Simulation summary

Within DFT (PBEsol), Ti<sub>2</sub>HfMoC<sub>4</sub> in C2/m is found to have a formation energy of -0.7 eV per atom. Ba<sub>2</sub>ZnAsSb in Cmc2<sub>1</sub> was studied in DFT (PBEsol), where its formation energy equals -0.9 eV per atom. WRe2S2Se4 in Cm was studied in HSE06+D3(BJ) (remark: doubtful: it includes the strain energy of another functional's geometry), where its formation energy equals -0.5 eV per atom. langasite-type Ca<sub>3</sub>Al<sub>3</sub>Si<sub>2</sub>TaO<sub>14</sub> was studied in SCAN (remark: doubtful: it includes the strain energy of another functional's geometry), where its formation energy equals -3.4 eV per atom. Within hybrid DFT (HSE06), Hf<sub>4</sub>TaNbSe<sub>6</sub>Te<sub>6</sub> in P1 (remark: doubtful: it includes the strain energy of another functional's geometry) is found to have a formation energy of -1.0 eV per atom. NbAsP in P2/c was studied in DFT (PBEsol), where its formation energy equals -0.7 eV per atom. MgHf<sub>3</sub>N in Pm-3m was studied in DFT (r2SCAN), where its formation energy equals -0.7 eV per atom. Within DFT (LDA), PtFe<sub>5</sub> in C2/m (ferromagnetic) (remark: doubtful: it includes the strain energy of another functional's geometry) is found to have a formation energy of 0.0 eV per atom. Ta<sub>6</sub>FeSb<sub>2</sub> in P-62m was studied in hybrid DFT (HSE06), where its formation energy equals 0.0 eV per atom. Within MACE-MPA-0+D3(BJ) (machine-learned potential), Ba2Ca2Hg2AsPBi2 in Cm is found to have a formation energy of -0.8 eV per atom. LiTaPt2 in P4/mmm was studied in hybrid DFT (HSE06) (remark: doubtful: it includes the strain energy of another functional's geometry), where its formation energy equals -0.7 eV per atom. CdZnSi<sub>2</sub>O<sub>6</sub> in P3m1 was studied in DFT (PBEsol), where its formation energy equals -1.7 eV per atom.